DFT results

At the DFT (r2SCAN) level, Cu2CdGeTe2S2 (C2) shows a polaron effective mass m_p* (holes) of 0.38 m₀.